DFT results

triclinic Er10ZrCoNi7Bi11 (space group No. 1) | r2SCAN+rVV10 | electronic density of states at the Fermi level N(EF) 0.07 per eV per atom
Ti2CuHg (space group P4mm) | r²SCAN | electronic density of states at the Fermi level N(EF) 0.57 per eV per atom
triclinic Sc17Ti4Ta4C21 (space group No. 2) | r²SCAN | electronic density of states at the Fermi level N(EF) 0.213 per eV per atom
hexagonal Cd3Al7B12 (space group No. 187) | r²SCAN | electronic density of states at the Fermi level N(EF) 0.157 per eV per atom
RbBa2La18Cu32Au6 (space group R-3m) | r²SCAN | electronic density of states at the Fermi level N(EF) 0.65 per eV per atom
Ag4CrSn3Te8 (space group R-3m) | r²SCAN | electronic density of states at the Fermi level N(EF) 0.25 per eV per atom
hexagonal YPu2 (space group No. 191) | r²SCAN | electronic density of states at the Fermi level N(EF) 1.28 per eV per atom
Na5Ca7Co4N12 (space group C2) | r²SCAN | electronic density of states at the Fermi level N(EF) 0.168 per eV per atom
orthorhombic Ca7Ag24AuF48 (space group No. 35) | r²SCAN | electronic density of states at the Fermi level N(EF) 0.127 per eV per atom
monoclinic Co15RuAl15B (space group No. 8) | r²SCAN | electronic density of states at the Fermi level N(EF) 0.155 per eV per atom
Ba2Mg14Pt8Cu21 (space group P-3m1) | r²SCAN | electronic density of states at the Fermi level N(EF) 0.334 per eV per atom
rocksalt scandium monosulfide | r2SCAN+rVV10 | electronic density of states at the Fermi level N(EF) 0.503 per eV per atom